Simulation summary

At the DFT-r2SCAN level, low-density a-InGaZnO$_4$ (5.24 g/cm³) with interstitial Cl (charge -1, as a chloride ion, with Cl bonded to Zn at 2.40 Å, In at 2.66 Å) (remark: a learned potential made the glass) shows a highest defect-mode frequency in the harmonic, fixed-host approximation of 204 cm-1 and a Bader charge q$_{Bader}$ of that Cl of -0.66 e.